{"compound": "RhSr2SbO6", "space_group": "P2_1/c, no. 14", "system": "antisite Rh on the Sr sublattice", "method": "HSE06 hybrid DFT", "trap level Et − Ev (+/0) [eV]": 1.18, "donor ionization energy (+/0) [eV]": 0.85}
{"compound": "(100) HfZnSr2S5 surface", "space_group": "Cmc2_1, no. 36", "system": "HfZnSr2S5 termination above HfZnSr2S5", "method": "r2SCAN meta-GGA", "shift of the outer Sr atoms toward the vacuum, relative to the slab midplane [Å]": -0.13, "shift of the outer Hf atoms toward the vacuum, relative to the slab midplane [Å]": -0.63, "shift of the outer Zn atoms toward the vacuum, relative to the slab midplane [Å]": -0.34}
{"compound": "Y5ScN6", "space_group": "C2/m", "system": "Mg on Sc's site", "method": "HSE06 hybrid DFT", "acceptor ionization energy (0/-) [eV]": 0.00, "trap depth Ec − Et (0/-) [eV]": 1.07}
{"compound": "CoMoTeO6", "space_group": "P21212", "system": "neutral Co vacancy, Co-rich", "method": "r²SCAN+U+rVV10", "E_form [eV]": 4.85}
{"compound": "BiY2O2", "space_group": "I4/mmm, no. 139", "system": "dilute-limit Cu incorporation", "method": "r2SCAN meta-GGA", "remark": "it replaces Bi", "solution enthalpy at the solid solubility limit [eV]": 1.26, "ΔV [Å³ per solute atom]": -5.6}
{"compound": "(01-11) Al2ZnPt2 surface", "space_group": "P-3m1, no. 164", "system": "Al termination above Pt", "method": "r2SCAN meta-GGA", "WF [eV]": 4.46}
{"compound": "Ga0.933B0.067P", "space_group": "P63mc", "system": "random alloy", "method": "r2SCAN meta-GGA", "formation enthalpy [eV per atom]": -0.47}
{"compound": "(112) In4IrLa surface", "space_group": "Cmcm, no. 63", "system": "In termination above Ir", "method": "r2SCAN meta-GGA", "average surface stress (fxx + fyy)/2 (positive in tension) [N/m]": 1.3}
{"compound": "KPuBr4", "space_group": "C2/m", "method": "r²SCAN+rVV10", "magnetization [T]": 0.27}
{"compound": "SrCa2Bi2", "space_group": "P-3m1", "system": "(0001) surface, ending in Ca over Bi", "method": "r²SCAN+rVV10", "shift of the outer Ca atoms toward the vacuum, relative to the slab midplane [Å]": -0.09}
{"compound": "PdRb3H5", "space_group": "P4/mbm, no. 127", "system": "antisite Rb on the Pd sublattice", "method": "r²SCAN with HSE06 band edges", "trap level Et − Ev (3+/+) [eV]": 1.35, "trap depth Ec − Et (3+/+) [eV]": 2.45, "trap level Et − Ev (+/-) [eV]": 2.72, "trap depth Ec − Et (+/-) [eV]": 1.08}
{"compound": "ivsite (Na3HS2O8)", "system": "(010)-oriented surface, half a plane of Na termination above O, from the bulk band edges", "method": "HSE06 hybrid DFT", "conduction band minimum below the vacuum level [eV]": 0.00}
{"compound": "(010) Ga3Pd4Mg2 surface", "space_group": "C2/m, no. 12", "system": "Ga3Pd4Mg2 termination above Ga3Pd4Mg2", "method": "r2SCAN meta-GGA", "WF [eV]": 4.40}
{"compound": "PbLa2At2", "space_group": "P-3m1, no. 164", "method": "r²SCAN+rVV10", "formation enthalpy [eV per atom]": -1.23}
{"compound": "K3B6O10Br", "space_group": "R3m, no. 160", "system": "H at an interstitial site, in the growth that favours it most", "method": "r²SCAN with HSE06 band edges", "remark": "further charges may be stable", "defect formation energy of the +1 charge state for EF at the valence band edge [eV]": -1.10, "defect formation energy of the -1 charge state for EF at the valence band edge [eV]": 5.50}
{"compound": "TaScSr2O6", "space_group": "P2_1/c, no. 14", "system": "N atom occupying an O lattice site, site 4e at 0.32 0.23 0.03", "method": "r²SCAN with HSE06 band edges", "remark": "further charges may be stable", "luminescence band width at room temperature for capture of an electron by the defect with charge 0 [eV]": 0.70}
{"compound": "InTe", "space_group": "R3m, no. 160", "system": "In vacancy, site 3a at 0 0 0.1, in the growth that favours it most", "method": "r²SCAN+rVV10 with HSE06 band edges", "remark": "further charges may be stable", "defect formation energy of the 0 charge state for EF at the valence band edge [eV]": 1.31, "defect formation energy of the -1 charge state for EF at the valence band edge [eV]": 1.34, "defect formation energy of the -2 charge state for EF at the valence band edge [eV]": 2.29, "defect formation energy of the -3 charge state for EF at the valence band edge [eV]": 3.37}
{"compound": "(10-10) CdOHCl surface", "space_group": "P6_3mc, no. 186", "system": "half a plane of O2H2 termination above CdCl, from the bulk band edges", "method": "r²SCAN+rVV10", "ionization potential [eV]": 7.77}
{"compound": "(110) GaZn2O2N surface", "space_group": "Cmc2_1, no. 36", "system": "ZnGaON termination above ZnGaON, from the bulk band edges", "method": "r2SCAN meta-GGA", "ionization potential [eV]": 6.21}
{"compound": "(100) monoclinic TaLaO4 surface", "system": "O termination above LaO, from the bulk band edges", "method": "HSE06 hybrid DFT", "ionization potential [eV]": 6.98}
{"compound": "RbVO3", "space_group": "Pbcm", "system": "(010) surface, ending in O over Rb, from the bulk band edges", "method": "r2SCAN meta-GGA", "ionization potential [eV]": 6.71}
{"compound": "Sc2CF2", "space_group": "P-3m1, no. 164", "system": "C vacancy", "method": "HSE06 hybrid DFT", "remark": "further charges may be stable", "trap level Et − Ev (3+/2+) [eV]": 0.09, "trap depth Ec − Et (3+/2+) [eV]": 1.76}
{"compound": "ferroelectric orthorhombic HfO2", "system": "Ti-Al pair (Ti(Hf)–Al(Hf))", "method": "PBE0", "remark": "the host may rearrange around Al_Hf–Ti_Hf(+1)", "binding energy (Al(Hf)[0] + Ti(Hf)[+] ⇌ (Al(Hf)–Ti(Hf))[+], positive if bound) [eV]": 0.35}
{"compound": "BeMgO2", "space_group": "Pna2_1, no. 33", "system": "O vacancy, site 4a at 0.11 0.15 0.43", "method": "r²SCAN with HSE06 band edges", "remark": "further charges may be stable", "luminescence band width at room temperature for capture of an electron by the defect with charge +2 [eV]": 0.78}